Simulation summary

We ran transition-state theory on optB88-vdW//r2SCAN+rVV10 on HfI4 adsorbed on a full inhibitor layer of acetic acid (bound by AcOH → C2H3O2* + ½ H2; 7.6 per nm²), less one molecule per cell, on bare Ru(0001) (1.57 nm² cell, gas at 10 Pa) (remark: not checked against measurements; with estimated vibrations) and found that its log10(θ) at adsorption-desorption equilibrium for the intact molecule, 250 °C, reactions ignored is -9.2.